## SnCaO2S [P4mm]
HSE06 results
theoretical Eg: 1.83 eV

## MgLaPd2Ge [I-4m2]
PBEsol results
E_f: -0.70 eV per atom

## LuCoSi [P4/nmm]
HSE06 results
theoretical Eg: 0.00 eV

## Zn4CaO5 [I4/mmm]
HSE06 results
theoretical smallest direct gap: 3.330 eV

## ZrTiTe6 [Pm]
rev-vdW-DF2 results
volume per atom: 29.1 Å³ per atom

## ordered TaGe0.25Si1.75 [Pmm2]
r2SCAN results
E_f: -0.34 eV per atom

## AgZn3 [Cmmm]
LDA results
D(E) averaged from about 0.2 eV below to about 0.2 eV above EF: 0.240 states/eV per atom
avg. Fermi velocity vF: 10.97 10⁵ m/s

## Nb2Ta2AsN3 [Pmm2], -0.8% biaxial strain in the (001) plane
MACE-MPA-0 (machine-learned potential) results
remark: doubtful: it relaxed to a cell whose proportions differ from the given one's by over 8%
volume per atom: 12.6 Å³ per atom

## ordered Hf0.5Zr0.5C [P4/mmm]
PBEsol results
volume per atom: 12.5 Å³ per atom

## A15 Mo3Sn [Pm-3n]
HSE06 results
D(E) averaged from about 0.4 eV below to about 0.4 eV above EF: 0.430 states/eV per atom

## CrVO4-type GaPO4
HSE06+BSE results
n_BSE(589 nm): 1.778
experimental value: GaPO4 (quartz type, P3121): refractive index = 1.603 (at 589 nm)

## GaZnCsF6 [P312]
SevenNet-l3i5 (machine-learned potential) results
min. optical phonon freq. at Γ (imag. as negative): 55.48 cm⁻¹